DFT results

r²SCAN+rVV10 predicts that a Sn2CuSb3(01-15) slab in R3m has a surface energy of 0.50 J/m2.
r2SCAN predicts that the (100) surface of CeRhAl4Si2 in P4/mmm has a surface energy of 1.25 J/m2.
optB86b-vdW predicts that Sm2C3N6 in C2/m (remark: 4f moments left out) has a net magnetic moment of 0.00 μB/atom.
r2SCAN gives Ti3LiO6 in C2/m a density of 3.95 g/cm³, an energy above competing phases of 13 meV/atom, a cohesive energy of 6.42 eV/atom and a states at Fermi level of 0.11 per eV per atom.
r2SCAN gives Zr3Ba4O10 in I4/mmm a density of 6.10 g/cm³, an energy above competing phases of 0 meV/atom and a cohesive energy of 6.66 eV/atom.
r²SCAN+U predicts that MnSb2O4 in P42/mbc has a free path beyond which half of the heat is carried at 300 K by the Boltzmann equation in r2SCAN+U of 14.1 nm, a share of the heat-carrying phonons' scattering that is by four-phonon collisions at 300 K by the Boltzmann equation in r2SCAN+U of 21.5 % and a rise in the lattice thermal conductivity in r2SCAN+U at 300 K with one isotope of each element of 0.69 %.
r2SCAN gives SnZn2GeN4 in I-4 a bulk modulus of 168 GPa.
r²SCAN+rVV10 predicts that In2Sr3Ge in Cmcm has a formation energy of -0.62 eV/atom.